When 1T-ZrS2 (space group P-3m1) is calculated with HSE06, the calculated least direct gap is 2.39 eV.

When YB₃O₆ (space group C2/c) is calculated with HSE06, the calculated least direct gap is 7.67 eV.

When SnYb₂Pb₃Te₆ (space group P3m1) is calculated with HSE06, the calculated least direct gap is 1.19 eV.

When CsMg(BF4)3 (space group R3c) is calculated with HSE06, the calculated least direct gap is 10.27 eV.